DFT results

Compound & Space group & System & Method & Remark & Maximum local spin moment [Bohr magnetons] \\
\hline
orthorhombic SrCo₂O₃ & Cmmm & - & r2SCAN+SOC & doubtful & 1.369 \\
orthorhombic CsLiFeS₂ & Cmme & UUD spin structure & TASK & - & 3.385 \\
monoclinic Cr₂Cu₂SbS₆ & C2/m & ↑↑ spin arrangement & HSE & - & 2.671 \\
CdMnTe2 & Cm & - & HSE & - & 4.472 \\